First-principles data

crystal	space group	system	theory	remark	result
ordered Ga$_{0.25}$Al$_{0.75}$P	P$\bar{4}$3m, #215	Zr at the Al position, an ordered alloy	hybrid DFT (HSE06)	-	shortest Zr–P bond length, q = 0 2.52 Å; magnitude of the Zr displacement from its lattice site for defect charge 0 0.02 Å
fluorinated α-Al2O3(0001), with 15.3 F per nm²	-	ligand transfer F* + SiH2Cl2 → Cl* + SiH2FCl, which hands Cl to a top Al atom (originally bonded to 3 O and 3 F), 1.37 nm² cell	r2SCAN+rVV10	not checked against measurements; a surface atom is also pulled from its site	reaction energy from the separated reactants to the adsorbed products, before desorption 1.82 eV
amorphous In-Ga-Zn oxide (In:Ga:Zn = 1:3:6)	-	O atom (bonded to 4 Zn; 3.96 Å from the defect) at interstitial H (charge -1; as H on metal; nearest metals Zn at 1.7 Å, Ga at 1.9 Å, Zn at 2.1 Å, Ga at 2.4 Å and Zn at 2.9 Å)	LAK on r2SCAN geometries	such values missed their lab check; a learned potential made the glass; usually not the lowest form at this charge	¹⁷O NMR quadrupolar coupling parameter C_Q 1.32 MHz
diamond cubic Si	Fd-3m	W on Si's site, charge -1, spin 1/2, about D2d symmetry, nucleus: Si with 4 Si at 2.35 to 2.36 Å, 3.87 Å from the atom with the most spin, mean of 4 alike	r2SCAN on HSE06 geometries	-	Voronoi spin population of the atom 0.021 electrons